First-principles data

Formula  System  Functional  Remark  Result
Ti diffusion along the coincidence interface of Ru(0001) with Ti-terminated TiN(111)  matched at 16:13 surface cells, rotated by 13.9°, TiN strained by 0.3% and 0.3%  RPBE  the same calculation in r2SCAN missed its lab check; an idealized interface  segregation energy from its most stable site in bulk Ru (negative if bound) -0.18 eV
an N dangling bond (backed by two Al and one Ga) with added F near the interface of Si3N4 on the polar faces of Al0.25Ga0.75N  1.0 Å into the Al0.25Ga0.75N from interface 2, the N face, (000-1), of Al0.25Ga0.75N against Si3N4  HSE  one site in one model; the site was built around H, so may be tight; a lower structure may be missing; a nearby site is lower; a lower state of another sort isn't counted; not checked against measurements  binding energy (positive if bound) relative to interstitial F 6.0 Å into the Al0.25Ga0.75N (Fermi level at the VBM of Al0.25Ga0.75N) 3.43 eV